First-principles data

According to r²SCAN ΔSCF on r²SCAN+rVV10 geometries, a C atom (bonded to N and 3 C) of intact adsorbed Ta(NtBu)(NEt2)3 on bare C54-phase TiSi2(001) (adsorbed at an areal density of 0.64/nm²) (remark: not checked against measurements; the thin slab distorts; the surface is metastable, as it has a lower form; partly dissociated, with a bond stretched by over 18%; at best metastable, as a reacted form is lower; a bond of the surface opens) has a core-level C 1s binding-energy shift (relative to C bonded to N and 3 C in gaseous Ta(NtBu)(NEt2)3, after adding the adsorbate-free surface's work function) of -0.49 eV, an initial-state part of the C 1s shift (relative to C bonded to N and 3 C in gaseous Ta(NtBu)(NEt2)3, after adding the adsorbate-free surface's work function) of 1.10 eV and a final-state (screening) part of the C 1s shift (relative to C bonded to N and 3 C in gaseous Ta(NtBu)(NEt2)3, after adding the adsorbate-free surface's work function) of -1.59 eV.
According to r2SCAN, the Y–vacancy complex (Y(Al)–V(Al)) in AlN (aluminum nitride) (q = -3) (remark: such values missed their lab check) has an initial-state N 1s binding-energy shift from the perfect crystal (one atom 1.9 Å from the defect's centre, the lower in value of 2 sorts there) of -2.84 eV, an initial-state N 1s binding-energy shift from the perfect crystal (one atom 1.9 Å from the defect's centre, the higher in value of 2 sorts there) of -1.97 eV, an initial-state N 1s binding-energy shift from the perfect crystal (mean over 2 atoms 2.8 Å from the defect's centre) of -1.81 eV, an initial-state N 1s binding-energy shift from the perfect crystal (one atom 2.9 Å from the defect's centre) of -2.78 eV, an initial-state N 1s binding-energy shift from the perfect crystal (one atom 3.0 Å from the defect's centre) of -2.77 eV and an initial-state N 1s binding-energy shift from the perfect crystal (one atom 3.6 Å from the defect's centre) of -1.77 eV.
At the DD-PBE0 on HSE06 geometries level, the Al–Al complex (Al(Sn)–Al(Sn)) in rutile SnO2 in P4_2/mnm, tetragonal (charge 0, spin 1, about C1 symmetry, nucleus: Sn with 6 O at 2.02 to 2.26 Å, 4.86 Å from the atom with the most spin) shows a net spin on the atom (in its Voronoi cell) of -0.006 electrons.
At the harmonic transition-state theory on RPBE//rev-vdW-DF2 level, the reaction Si2H6* → SiH3SiH2* + H* on Si-terminated tetragonal MoSi2(112) precovered with 4.8 Cl per nm² (1.24 nm² cell) (remark: the surface itself rearranges; the layer rearranges into a higher form than its reference, and a lower one may exist; any barrier to entering the layer is left out; only an estimate, as no saddle converged) shows a log10 of the reaction probability per collision from the gas (300 °C, if the layer doesn't block it) of -17.4.
According to rev-vdW-DF2, the elementary step Ti(CH3CH(CH3)O)4(ads) → Ti(CH3CH(CH3)O)3(ads) + CH3CH(CH3)O(ads) on the Si/Ti termination of Ti5Si3(0001) (remark: the program warned about an electronic state) has a Ti-O distance in the transition state (breaking bond) of 2.50 Å, a magnitude of the transition state's imaginary frequency (rigid slab) of 104 cm-1, a net Bader charge on the adsorbate in the transition state of -0.84 e and a zero-point correction to the forward barrier of -0.06 eV.
According to HISS, an As vacancy near the pseudomorphic In0.5Ga0.5P/GaAs(001) interface (2.1 Å into the GaAs from interface 1, at a site bonded to 4 Ga, Fermi level at the VBM of GaAs, against grey As) (remark: one site in one model; includes a wider rearrangement of the stack; not checked against measurements) has a formation energy (charge -2) of 6.81 eV.
According to r2SCAN, the Au–Mn complex (Au(Si)–Mn(i)) in Si (total spin moment of 4 μB in the 0 charge state and 5 μB in the -1 charge state) (remark: the carrier changes its orbital on the way; such barriers missed their lab check, and real ones can be far lower) has a classical capture barrier from the configuration-coordinate curves (electron capture at charge 0) of 0.01 eV, a Marcus capture barrier (electron capture at charge 0) of 0.01 eV and a Marcus capture barrier (hole capture at charge -1) of 1.36 eV.
At the r2SCAN level, rutile GeO2:W (P42/mnm) with W_Ge on 6.25% of Ge sites, 2.2×10²¹ cm⁻³ (periodic neutral doping, host r2SCAN lattice, site symmetry 2/m 2/m 2/m, without spin-orbit coupling) (remark: not checked against measurements; another form is close in energy, and other methods may prefer it; dopant states pin the Fermi level, so the carrier count is an estimate) shows a mean energy of the lowest majority-spin W d level in the conduction band (above the valence band edge) of 2.85 eV, a bottom of the lowest majority-spin W d level in the conduction band (above the valence band edge) of 2.75 eV, a top of the lowest majority-spin W d level in the conduction band (above the valence band edge) of 2.90 eV, a filling of the lowest majority-spin W d level in the conduction band of 96 % and a share on W of the lowest majority-spin W d level in the conduction band of 69 %.
According to HSE06, the oxygen-vacancy–hydrogen complex near the interface of a-Al2O3-capped β-Ga2O3(-201) (β-Ga2O3, 6.0 Å from interface 1) (remark: one site in one model; the passivant doesn't stay bonded at the defect) has a net spin moment (charge state +2) of 1 μB, a length of the H atom's shortest bond, to O (charge state +2) of 0.972 Å, an intrinsic atomic orbital (IAO) charge of the H atom (charge state +2) of 0.38 e and a largest Hirshfeld spin of one atom, on Ga (charge state +2) of 0.34 μB.
At the r²SCAN+rVV10//rev-vdW-DF2 level, the reaction Al(acac)I* → Al(acac)* + I* on Al/Cu-terminated θ-CuAl2(101) (acac: acetylacetonate) (remark: the same calculation in rev-vdW-DF2 missed its lab check) shows an activation barrier from the adsorbed reactant of 0.32 eV.
According to r²SCAN on r²SCAN+rVV10 geometries, the reaction Si-O + HCl → Si-Cl + H-O of one molecule with one Si-O bond in x = 1.75 composition of a-SiOₓ modeled by Si40O70 (lowest obtained in a survey of bonds of the same type) (remark: barely checked against measurements; the glass is a bond-switching model; probably about 0.2 eV too low, to judge by coupled cluster on molecules) has a transition-state energy (relative to the free gas and the empty glass) of 0.53 eV.
According to r²SCAN molecular dynamics, the recoil ejection of H from the surface of hydroxylated m-ZrO2 (001) bearing 7.5 bridge-bonded OH groups per nm² (T = 0 K, cell area A = 1.07 nm², outward recoil ⊥ surface, outermost H bound to 1 surface O) (remark: not checked against measurements; a weaker kick sends it skimming sideways, and might free it in the end; from the kinematics of one elastic head-on hit from behind, so not a sputtering threshold) has a minimum He ion energy to give the threshold recoil of 9.91 eV, a minimum Ne ion energy to give the threshold recoil of 35.1 eV, a minimum Ar ion energy to give the threshold recoil of 66.3 eV, a minimum Kr ion energy to give the threshold recoil of 136 eV, a minimum Xe ion energy to give the threshold recoil of 211 eV and a minimum electron energy to give the threshold recoil of 2.92 keV.
At the r2SCAN level, an O atom (neighbours Zn at 1.95 Å (which has 5 O), Zn at 1.99 Å (4 O), Zn at 2.02 Å (4 O), In at 2.08 Å (4 O); 2.54 Å from the defect) at interstitial H (charge -1; as H on metal; nearest metals Zn at 1.7 Å, In at 1.9 Å, In at 2.8 Å, Zn at 2.8 Å and Zn at 2.9 Å) in amorphous In-Zn oxide (In:Zn = 1:5) (remark: such values missed their lab check; a learned potential made the glass; usually not the lowest form at this charge) shows a quadrupole coupling C_Q of ¹⁷O of 1.46 MHz and a field-gradient asymmetry η of 0.52.
At the PBEsol level, the band of the C-C stretch of CH3 bonded to C (mixed with the N-C stretch of CH3 bonded to N; the higher in wavenumber of 2 such; 2 modes per cell) at the reacting site after the step N-H* + Hf(NEtMe)4 → N-Hf(NEtMe)3* + HNEtMe on NH2-functionalized (101) face of α-cristobalite SiO2 (4.9 groups/nm²) (1.6 nm² supercell) (remark: not checked against measurements; one of several forms of this termination; the product may have lower forms) shows an infrared intensity (per cell, field normal to the surface) of 36 km/mol.
At the RPBE//rev-vdW-DF2 level, the splitting of surface-bound MoO2Br2 into adsorbed MoO2Br and one bromine adatom on the silicon-terminated (110) face of Mo3Si precovered with 7.4 chlorine atoms per square nanometer (1.35 nm² surface supercell) (remark: the layer rearranges into a higher form than its reference, and a lower one may exist; the barrier may be far too high, as the top wasn't joined to the reactant; no saddle, as the path falls straight to the products) shows an energy of the proposed path's top above the adsorbed reactant of 1.89 eV and an energy of the proposed path's top relative to the gas-phase reactant of 1.95 eV.
At the PBEsol level, polar orthorhombic (Pca21) HfO2 with Lu on 6.25% of the cation sites and compensating vacancies on 1.56% of the O sites ((001) film at +2% biaxial strain, one quasi-random Hf30Lu2O63 cell, single domain, axis 1 the long one and 3 along the polarization as counted from fluorite) (remark: not checked against measurements) shows a piezoelectric constant e33 of -1.83 C/m², a piezoelectric constant e31 of -2.60 C/m², a piezoelectric constant e32 of -1.63 C/m², a piezoelectric constant e15 of -0.52 C/m² and a piezoelectric constant e24 of 0.45 C/m².
According to PBEsol on r²SCAN geometries, an extra Ga atom in amorphous Ta75Si25 (relaxed from the largest voids, mean over sites) (remark: the same calculation in r2SCAN missed its lab check; a learned potential made the glass; some hops don't start from their lowest state; some hops end in hardly any well; single hops understate the barrier to diffusion) has a barrier of the easiest single hop of 0.76 eV and a solution energy at the easiest hop's saddle (against bulk Ga) of 1.56 eV.
According to transition-state theory on r²SCAN+rVV10, the reaction H2O → OH* + H* (dissociative adsorption) on bare Ge(100)-p(2×2), buckled-dimer reconstruction (surface cell area 1.28 nm²) (remark: this method missed its lab check on barriers) has a log10 of the rate of crossing the barrier in s⁻¹ (from the gas at 1 Torr, per free site, 100 °C) of 1.4, a log10 of the rate of crossing the barrier in s⁻¹ (from the gas at 1 Torr, per free site, 200 °C) of 1.5, a log10 of the rate of crossing the barrier in s⁻¹ (from the gas at 1 Torr, per free site, 300 °C) of 1.5, a log10 of the rate of crossing the barrier in s⁻¹ (from the gas at 1 Torr, per free site, 400 °C) of 1.6, a log10 of the rate constant of crossing the barrier in s⁻¹ (from the adsorbed state, 100 °C) of 3.7 and a log10 of the rate constant of crossing the barrier in s⁻¹ (from the adsorbed state, 200 °C) of 5.4.
At the ωB97X-D3(BJ) level, gaseous Hf(SiH3)(NMe2)3⁺ (doublet, cation of: tris(dimethylamido)(silyl)hafnium) shows a largest N-Hf-Si angle of 115 degrees.
At the DD-PBE0 on r²SCAN geometries level, interstitially incorporated Co in amorphous LaAlO3 (ensemble mean over amorphous models, lowest-energy site in each) (remark: not checked against measurements; a learned potential made the glass) shows a transition level above valence band (+3/+2) of 1.81 eV, a transition level above valence band (+2/+1) of 4.28 eV and a transition level above valence band (+1/0) of 4.77 eV.
According to HISS, Cl interstitial in 3:2:1 (In:Ga:Zn) amorphous In-Ga-Zn oxide (remark: a learned potential made the glass; not checked against measurements; a lower hop is often missed; one hop doesn't show how mobile it is) has a standard deviation over sites of the lowest single-hop barrier (charge -1, Cl moves to another place) of 0.65 eV.
At the DD-PBE0 on HSE06 geometries level, N on O's site next to a vacancy of Mg in MgO in Fm-3m (charge 0, spin 1/2, about Cs symmetry, nucleus: Mg with 5 O at 1.96 to 2.14 Å and 1 N at 2.10 Å, 2.1 Å from the atom with the most spin) (remark: this charge is never the stable one; the isotropic part lacks core polarization) shows an isotropic ²⁵Mg hyperfine coupling a of 5.77 MHz and an axial ²⁵Mg hyperfine coupling b (A∥ = a + 2b) of -1.32 MHz.
At the HSE06 on r²SCAN geometries level, an In atom (bonded to 5 O; 3.28 Å from the defect) at interstitial H (charge -1; as H on metal; nearest metals Zn at 1.6 Å, In at 2.0 Å, In at 3.3 Å, In at 3.3 Å and Zn at 3.4 Å) in amorphous InGaZnO_x (In/Ga/Zn molar ratio 5/1/6) (remark: such values missed their lab check, which had only other elements; a learned potential made the glass; usually not the lowest form at this charge; the sign means little, as η is near 1) shows a quadrupole coupling C_Q of ¹¹⁵In of -248 MHz.
According to r²SCAN on HSE06 geometries, the Sr–H complex (Sr(Hf)–H(i)) in HfO2 (hafnium oxide) in Pca2_1, orthorhombic (charge 0, spin 1/2, about C1 symmetry, nucleus: Hf with 7 O at 2.01 to 2.26 Å, 2.08 Å from the atom with the most spin) (remark: this charge is never the stable one; the electron may be partly the host's own) has a net spin on the atom (in its Voronoi cell) of -0.012 electrons.